Simulation summary

Sn$_3$GeS$_2$Se$_6$ [P3m1]
functional: r²SCAN
remark: doubtful: it includes the strain energy of another functional's geometry
formation energy: -0.4 eV atom⁻¹

Sr$_2$Al$_3$Sn [R-3m]
functional: PBEsol
remark: without LO-TO splitting
ω$_{max}$(Γ): 283 cm^-1